First-principles data

r²SCAN run on InSb2O4Br (#123) finished: strong-absorption onset (α = 10 μm⁻¹) = 3.160 eV, reflectance at 589 nm = 20.82 %, refractive index at 589 nm = 2.678, optical constant k at λ = 589 nm = 0.039, refractive index at 193 nm = 1.781, optical constant k at λ = 193 nm = 2.092
GFN1-xTB (tight binding) run on MoSi7C8 (#156), Ge atom occupying a Si lattice site (site 3 of 7), 14.3% Ge-doped finished: density of states N(E) averaged over approximately E_F ± 0.4 eV = 0.191 states/eV per atom
r2SCAN+D3(BJ) run on Sb2TeSe2 (#12) finished: E_form = -0.24 eV/atom
HSE06+D3(BJ) run on Nb2Sn4S6Se5Cl (#8), small pair separation (remark: doubtful: it includes the strain energy of another functional's geometry) finished: pair binding energy (negative = bound) = -0.296 eV